r²SCAN ΔSCF on r²SCAN+rVV10 geometries gives a Mo atom (in C12H11Mo; bonded to H and 9 C, and to 3 Mo of the surface) of reacted Mo(C6H6)2 (split into C12H11Mo (on Mo) and H (on Mo)) on uncovered (110) face of molybdenum (at a coverage of 0.89/nm²) (remark: its lab check passed, but had no case like this; other products may be lower; less sure for a transition metal in a compound) a Mo 3d5/2 core-level binding energy (CLBE, Fermi-level reference, aligned to one measured peak) of 227.93 eV, a Mo 3d5/2 binding energy shift relative to the substrate peak of 0.04 eV, a Mo 3d5/2 BE shift from the substrate line (initial-state part only) of 0.05 eV and a Mo 3d5/2 final-state shift vs. the substrate line of -0.01 eV.